Calculated properties

When Ga-doped SrHfO3 perovskite with 1 Ga on Hf sites and 1 interstitial hydrogen per 8 f.u. (most stable configuration found, fully relaxed, P1 symmetry, pseudocubic a ≤ b ≤ c) is calculated with PBEsol on r2SCAN+rVV10 geometries (remark: not checked against measurements), the mean Born effective charge Z*aa of Ga is 3.72 e, the average Ga Born charge Z* parallel to b is 3.82 e, the mean Z*cc(Ga) is 3.45 e, the mean Born effective charge Z*aa of O is -2.68 e, the average O Born charge Z* parallel to b is -2.66 e and the mean Z*cc(O) is -2.64 e.